Simulation summary

Rh$_2$Sn(110) surface (space group Pnma) (film 8.4 angstroms in thickness) was studied in PET-OMAD-S (machine-learned potential), where its γ$_{surf}$ equals 1.72 J m⁻².

ZrCoPt$_2$(100) surface (space group I4/mmm) (film 3.9 angstroms in thickness) was studied in EAM (force field), where its γ$_{surf}$ equals 2.20 J m⁻².

Within r2SCAN+SOC, the (010) surface of Ta4Pd (space group Fmmm) (6.7 Å film) (remark: doubtful: it includes the strain energy of another functional's geometry) is found to have a γ$_{surf}$ of 2.46 J m⁻².

Within DFT (PBEsol), Zr$_2$CoGe(100) surface (space group P2$_1$/m) (film 10.1 angstroms in thickness) is found to have a γ$_{surf}$ of 1.58 J m⁻².

Sc$_2$MoO$_6$(001) surface (space group P4$_2$/mnm) (film 13.9 angstroms in thickness) was studied in SCAN+rVV10 (remark: doubtful: it includes the strain energy of another functional's geometry), where its γ$_{surf}$ equals 1.65 J m⁻².

Within SevenNet-l3i5 (machine-learned potential), ordered Mg$_{0.4}$Zn$_{0.6}$S$_{0.4}$Te$_{0.6}$(11$\bar{2}$0) surface (space group R3m) (film 6.3 angstroms in thickness) is found to have a γ$_{surf}$ of 0.27 J m⁻².

Within PET-OMat-S (machine-learned potential), the (110) surface of RuCo2Al (space group Fm-3m) (6.1 Å film) is found to have a γ$_{surf}$ of 1.98 J m⁻².

The (010) surface of In2Ga3P4As (space group Cm) (8.0 Å film) was studied in MS-PBEl (remark: doubtful: it includes the strain energy of another functional's geometry), where its γ$_{surf}$ equals 0.58 J m⁻².